{"formula": "chalcopyrite copper aluminum ditelluride(110) slab", "xc": "DFT-r2SCAN", "ionization energy [eV]": 5.17}
{"formula": "BaCd2O3", "sg": "Pmmn", "case": "(100) surface", "xc": "DFT-r2SCAN", "ionization energy [eV]": 4.52}
{"formula": "Sr3Sn2O7", "sg": "Cmcm", "case": "(100) surface", "xc": "DFT-r2SCAN", "ionization energy [eV]": 4.50}
{"formula": "MgTa2O6", "sg": "P42/mnm", "case": "(110) surface", "xc": "r2SCAN+rVV10", "ionization energy [eV]": 7.96}